Crystal; System; Functional; Remark; Result
adsorbate-free α-Al₂O₃(0001); ordered monolayer of the carboxylic acid C11H5F17O2 (R-COOH → RCOO* + H*, R = 1H,1H,2H,2H-perfluorodecyl, H* on a surface anion); BEEF-vdW on rev-vdW-DF2 geometries; "this kind of calculation missed its lab check; at one density or more, includes a rearrangement of the surface; at one density or more, a surface atom has sunk, which raises the work function, and another form may be as low"; packing density with the lowest energy per molecule (out of 2.04, 2.56 and 3.41) 2.04 molecules/nm²
bare Cu(111) substrate; ordered monolayer of the phosphonic acid C6H2F5O3P (R-PO(OH)2 → RPO3H* + ½ H2, R = pentafluorophenyl); BEEF-vdW on rev-vdW-DF2 geometries; this kind of calculation missed its lab check; packing density with the lowest energy per molecule (out of 2.6, 3.04 and 3.64) 3.04 molecules/nm²
clean monoclinic HfO₂(001); ordered monolayer of the phosphonic acid C4H11O3P (R-PO(OH)2 → RPO3H* + H*, R = butyl, H* on a surface anion); rev-vdW-DF2; "this kind of calculation missed its lab check; at one density or more, includes a rearrangement of the surface; at one density or more, protons moved, so the layer isn't quite the equation's product"; packing density with the lowest energy per molecule (out of 2.53 and 3.79) 2.53 molecules/nm²
bare Mo(110) substrate; ordered monolayer of the phosphonic acid C6H6F9O3P (R-PO(OH)2 → RPO3H* + ½ H2, R = 1H,1H,2H,2H-perfluorohexyl); optB88-vdW on rev-vdW-DF2 geometries; this kind of calculation missed its lab check; packing density with the lowest energy per molecule (out of 2.38, 2.86 and 3.58) 3.58 molecules/nm²